1. α-quartz SiO2 (#154), substitutional Pt on the Si site, charge +1, spin 1/2, about C2 symmetry, nucleus: O with 2 Si at 1.60 to 1.61 Å, 4.27 Å from the atom with the most spin, mean of 2 alike: DD-PBE0 on HSE06 geometries (remark: the ground state is unsure) isotropic ¹⁷O hyperfine constant A_iso -4.69 MHz, anisotropic part b of the ¹⁷O hyperfine interaction (A∥ = a_iso + 2b) -2.64 MHz, nuclear quadrupole coupling constant of ¹⁷O -5.25 MHz, Voronoi atomic spin population ρ 0.013 electrons
2. m-HfO2, substitutional Fe on the Hf site, charge +2, spin 3, about C1 symmetry, nucleus: O with 1 Fe at 1.80 Å and 2 Hf at 2.16 to 2.18 Å, 1.8 Å from the atom with the most spin: PBEsol on HSE06 geometries (remark: a lower, rearranged state exists; not a gapped ground state in this method) isotropic ¹⁷O hyperfine constant A_iso -3.55 MHz, anisotropic part b of the ¹⁷O hyperfine interaction (A∥ = a_iso + 2b) -3.72 MHz, nuclear quadrupole coupling constant of ¹⁷O -3.44 MHz, Voronoi atomic spin population ρ 0.233 electrons